Ta₂CSe₂ in P3̄m1; r2SCAN+rVV10; electric field gradient (EFG) V_zz at selenium nuclei -5.42 ×10²¹ V/m²; electric field gradient asymmetry η at the selenium nucleus 0.00
Ag2TaNbO6 in P4/mmm; r²SCAN; enthalpy of formation -2.1 eV/atom
TaNb3Ni2 in Fmm2; r²SCAN; V/N 16 Å³/atom
C₆H₁₃Cl₂NO₂PtS in P1̄; r2SCAN+rVV10 shifted to the HSE06 gap; direct-transition absorption onset at α = 1 × 10⁴ cm⁻¹ 4.83 eV; theoretical absorption onset relative to the band gap 0.31 eV; direct-transition absorption onset at α = 10 × 10⁴ cm⁻¹ 5.45 eV; α_dir(589 nm) 0.00 per μm; maximum theoretical PV efficiency for a 0.5-micrometer-thick absorber (direct absorption only) 0.0 %
C₁₂H₃₄Cl₂N₄O₂P₂Pt in P1̄; r2SCAN+rVV10; bulk modulus B 13 GPa
Rh₆In₅Al in Cmmm; r²SCAN; shortest Rh–Al bond length 2.66 Å; shortest Rh–In bond length 2.71 Å
LiAg2YBr6 in R-3; r2SCAN+rVV10; number of 4d electrons per silver atom in filled states 9.9; occupied Ag 4d band centre relative to the VBM -1.92 eV; number of 4d electrons per yttrium atom in filled states 1.6; number of 4p electrons per bromine atom in filled states 5.5; occupied Br 4p band centre relative to the VBM -2.28 eV
La₂MgAu₄Ge₃ in P4̄m2; r²SCAN; plasma energy 4.02 eV; rms electron group velocity at E_F 6.32 ×10⁵ m/s; bulk resistivity × electron mean free path 20.5 ×10⁻¹⁶ Ω m²; minimum plasma frequency 3.71 eV; Drude plasma energy (maximum over directions) 4.17 eV; resistivity × MFP along the best axis 18.2 ×10⁻¹⁶ Ω m²
pyrochlore Sm₂Tc₂O₇; r²SCAN; net magnetisation without the 4f contribution 0.00 μB per formula unit
EuAmV₂O₈ in I4̄m2; r²SCAN; magnetisation μ_0M 0.83 T; spin polarisation at the Fermi level 100 %
ZrTa₂Ir₂Ga₂ in R3̄m; r²SCAN; bare conduction-electron plasma energy E_p 1.67 eV; unscreened plasma energy (minimum over polarisation directions) 1.16 eV; energy of the lowest plasmon mode 16.19 eV; α_s (opaque sample) 49 %; luminous transmittance of a 10 nm thick film 23 %; spectral width of the hyperbolic regime 0.00 eV
Mg₂Pd₆Ag in P4₂/mnm; r²SCAN; V/N 15 Å³/atom
C₄H₁₄CaN₂O₇ in P1̄; r2SCAN+rVV10; energy above the hull (EAH) 76 meV atom⁻¹; cohesive energy of the solid 4.34 eV/atom; ρ 1.62 g/cm3
TaCo₄Al₃ in I4/mmm; r²SCAN; mean Ta Bader volume 13.1 Å³; mean Co Bader volume 16.8 Å³; mean Al Bader volume 5.7 Å³
LaPdAu₄ in P6̄m2; r²SCAN; bare conduction-electron plasma energy E_p 4.62 eV; unscreened plasma energy (minimum over polarisation directions) 3.74 eV; energy of the lowest plasmon mode 23.57 eV; plasmonic quality factor −ε_1/ε_2 at 633 nm 0.19; α_s (opaque sample) 36 %; luminous transmittance of a 10 nm thick film 34 %
CoRh₄Ga₃ in Pmmm; r²SCAN; magnetic moment per atom 0.0 Bohr magnetons per atom